Computed values

At the r²SCAN level, tetragonal Al2AuCuSe4 in I-42m, No. 121 shows a mean Bader basin volume (Cu) of 15.1 Å³, a mean Bader basin volume (Au) of 26.3 Å³, a mean Bader basin volume (Al) of 6.7 Å³ and a mean Bader basin volume (Se) of 32.0 Å³.
At the r²SCAN level, orthorhombic FeSb4 in C222_1, No. 20 shows a mean Bader basin volume (Fe) of 13.7 Å³ and a mean Bader basin volume (Sb) of 26.8 Å³.
According to HSE06, monoclinic F8Np2Rb in C2/m, No. 12 has a calculated band gap of 0.31 eV.
At the r2SCAN+rVV10 level, orthorhombic MnTe3Th in Cmcm, No. 63 shows a largest spin moment within a sphere of 4.35 μB and a best other order less best altermagnet of -2.0 meV per magnetic atom.
According to r²SCAN, hexagonal Al3CoGe2Hf3 in P-62m, No. 189 has a shear modulus of 76.3 GPa, a Young's modulus of 193 GPa, a Poisson ratio of 0.26, a density of 9.19 g/cm³, a hydrostatic bulk modulus of 136 GPa and a universal anisotropy index of 0.48.
According to r2SCAN shifted to the HSE06 gap, monoclinic O8OsP2Pb in C2/m, No. 12 has a calculated onset above band gap of 0.20 eV, an onset of direct absorption at 10 per μm of 3.20 eV, a direct absorption at 589 nm of 0.29 per μm and an efficiency of an ideal solar cell 0.5 μm thick by direct absorption of 13.8 %.
According to HSE06, rhombohedral CeGaMn2O6 in R3, No. 146 has a calculated least direct gap of 0.98 eV.
At the r²SCAN level, spinel S4Y2Zn shows an energy above hull of 59 meV/atom, a cohesive energy of 5.02 eV/atom and a density of 3.73 g/cm³.
At the r²SCAN level, monoclinic AgGaLa2Ru in P2_1/m, No. 11 shows a plasma frequency of 2.97 eV, a rms Fermi velocity of 3.77 ×10⁵ m/s, a resistivity times mean free path of 22.3 ×10⁻¹⁶ Ω m², a lowest plasma frequency of 2.41 eV, a highest plasma frequency of 3.52 eV and a resistivity times mean free path along best axis of 17.0 ×10⁻¹⁶ Ω m².
At the r2SCAN+rVV10 level, monoclinic GeTe5Zr4 in C2/m, No. 12 shows an absorption of a small sphere in water (400 to 700 nm) of 16 μm²/μm³ and an absorption of a small sphere in water (700 to 1350 nm) of 5.9 μm²/μm³.
According to r²SCAN, monoclinic C5Ta6 in C2/m, No. 12 has a states at the Fermi level per eV per atom of its element (Ta 5d) of 0.43 and a states at the Fermi level per eV per atom of its element (C 2p) of 0.12.
According to r²SCAN, orthorhombic Cu2Mg2Sc3 in Cmmm, No. 65 has a quadrupole coupling size (Cu) of 29.3 MHz and a highest NQR line (Cu) of 16.1 MHz.
According to r²SCAN, hexagonal Co6Ge6Tm in P6/mmm, No. 191 has a field gradient Vzz (Co) of -1.99 ×10²¹ V/m², a field gradient's asymmetry (Co) of 0.33, a quadrupole coupling size (Co) of 20.2 MHz and a highest NQR line (Co) of 4.27 MHz.
According to r2SCAN+rVV10 shifted to the HSE06 gap, Au(AsF6)F in P21/c has a calculated onset above band gap of 0.00 eV, an onset of direct absorption at 10 per μm of 2.90 eV, a direct absorption at 589 nm of 0.00 per μm and an efficiency of an ideal solar cell 0.5 μm thick by direct absorption of 4.4 %.
At the r²SCAN level, monoclinic NbTaTi3 in C2/m, No. 12 shows a nearest neighbours (Ti–Nb) of 2.76 Å, a nearest neighbours (Ti–Ti) of 2.79 Å and a nearest neighbours (Ta–Nb) of 2.80 Å.
At the r²SCAN level, tetragonal CeCoGeH in P4/nmm, No. 129 shows an electrons per atom (filled shells, Ge 4s) of 1.4, a band centre from the Fermi level (filled shells, Ge 4s) of -8.92 eV, an electrons per atom (filled shells, Ge 4p) of 3.0, a band centre from the Fermi level (filled shells, Ge 4p) of -2.86 eV, an electrons per atom (filled shells, H 1s) of 1.1 and a band centre from the Fermi level (filled shells, H 1s) of -4.29 eV.